Sc3MnGa3Ge2 in P-62m by DFT-r2SCAN -> magnetic moment 0.00 μB/atom